## Sr3GeO5 (P4/ncc)
r2SCAN0 results
computed least direct gap: 5.85 eV
density: 5.01 g/cm³
energy above competing phases: 6 meV/atom

## Na2TiTeO6 (R3)
derived from HSE06, and from the Bethe-Salpeter equation (on r2SCAN's bands, from G0W0's gap), with any spin-orbit correction results
photon energy of the first bright exciton, with its try's spin-orbit shift: 4.21 eV